First-principles data

Crystal, Symmetry, Case, Functional, Remark, Result
HfZr4N, P-1, "(110) surface, 7.4 Å film", HSE03, -, E_vac − E_F 3.55 eV
Cu9Ag (110), Pmmm, slab thickness = 4.2 Å, GGA-PBEsol, -, E_vac − E_F 4.86 eV
YAuAgIn, -, "(110) film, about 10 Å thick, with Pd for the outermost Ag", GGA-PBEsol, -, E_vac − E_F 3.64 eV
Sn4AuPd2, R-3m, -, PET-OMat-S (machine-learned potential), -, G_Hill 20.53 GPa; VRH Young's modulus 56.62 GPa; c11 99.09 GPa; c12 75.23 GPa; c13 54.22 GPa; c33 136.1 GPa
PdPbCs2Cl6, Fm-3m, -, HSE, -, D(E) averaged from about 0.4 eV below to about 0.4 eV above E_F 0.331 states/eV per atom
CuMgBa (100), P4/nmm, slab thickness = 10.8 Å, r²SCAN, -, E_vac − E_F 2.85 eV
double perovskite RhZnLa2O6 (010), -, slab thickness = 8.5 Å, r²SCAN, -, magnetization M 0.10 μ_B/atom
CuMgCa (010), P2_1/c, slab thickness = 8.5 Å, HSE, doubtful: it includes the strain energy of another functional's geometry, E_surf 0.72 J/m^2
Mg2HgZn2Se5, R3m, "(11-20) surface, 8.3 Å film", HSE03, doubtful: it includes the strain energy of another functional's geometry, E_surf 0.33 J/m^2
In4P2AsSb, Cm, "V_In⁰ center (site 2 of 8), relative to the pure elements, supercell of 32 atoms", HSE, doubtful: it includes the strain energy of another functional's geometry, defect formation enthalpy ΔH_f 3.76 eV
Bi2HgSn2 (001), P-1, slab thickness = 17.2 Å, OFR2, doubtful: it includes the strain energy of another functional's geometry, E_surf 0.52 J/m^2
Li2TeI6, -, ultrathin sheet, mBEEF, -, E_vac − E_CBM 4.42 eV
In3Zn4Sr2Ge, C222, -, r²SCAN, -, unit cell dimension a 6.360 Å; unit-cell edge length b 6.370 Å; c 11.41 Å
Pd2Au2Ag3, C2/m, "(001) surface, 12.5 Å film", GGA-PBEsol, -, E_surf 1.33 J/m^2
Hg2Cd2MgS5 (100), Imm2, slab thickness = 8.2 Å, HSE, -, calculated minimum vertical band gap 2.126 eV
Ga2ScYN4, P2/m, "V_Y⁰ center, 32-atom host supercell", r²SCAN+D3(BJ), -, net spin magnetisation per cell 3 μ_B; maximum spin magnetic moment on a single atom 0.360 μ_B